Simulation summary

Formula  Method  Interface energy per unit area [J/m^2]
BAs(110)–Cu interface  DFT (r2SCAN)  1.46
GaAs(110)–TiAl interface  DFT (r2SCAN)  0.0176
Ge(110)–Y interface  DFT (r2SCAN)  -2.59
Sn on SiGe(001)  DFT (r2SCAN)  0.449